{"formula": "YS", "sg": "Pm-3m", "xc": "r2SCAN, from the optical spectrum", "plasma frequency of the conduction electrons [eV]": 4.61}
{"formula": "ScYZn", "sg": "P4/nmm", "case": "wavelength: 633, thickness: 10", "xc": "PBEsol, from the optical spectrum", "plasma frequency of the conduction electrons [eV]": 2.45}
{"formula": "C₂CrSc", "sg": "P6₃/mmc", "xc": "r2SCAN, from the optical spectrum", "plasma frequency of the conduction electrons [eV]": 3.40}
{"formula": "KNi2In9", "sg": "P6/mmm", "xc": "r2SCAN, from the optical spectrum", "plasma frequency of the conduction electrons [eV]": 3.95}